Simulation summary

At the r2SCAN level, a (001) slab of LiCaP (lithium calcium phosphide) in No. 62 shows a surface energy of 0.93 J m⁻².
According to r2SCAN, a (11-20) slab of intermetallic Ti3Co4Cu in No. 166 has a surface energy of 2.40 J m⁻².
At the r2SCAN level, a (011) slab of NaC10NF14 in No. 2 (remark: perhaps lowered by a distortion) shows a surface energy of 0.06 J m⁻².
According to r2SCAN, a (114) slab of intermetallic Sc2GaSn3 in No. 141 has a surface energy of 0.91 J m⁻².
At the r2SCAN level, a (211) slab of inverse perovskite Nd3InN shows a surface energy of 1.24 J m⁻².
According to r2SCAN, a (10-14) slab of Y2N (yttrium nitride) in No. 166 has a surface energy of 1.04 J m⁻².
According to r2SCAN, a (0001) slab of ZnGa10O16 (zinc gallium oxide) in No. 160 has a surface energy of 0.87 J m⁻².
At the r2SCAN level, a (001) slab of intermetallic LaIrCu in No. 74 shows a surface energy of 1.14 J m⁻².